First-principles data

TlCdBr3 in Pnma by HISS -> calculated band gap 3.95 eV